DFT (r2SCAN) run on Mg₂Ti₂Zr (I4/mmm) finished: energy of formation = 0.09 eV per atom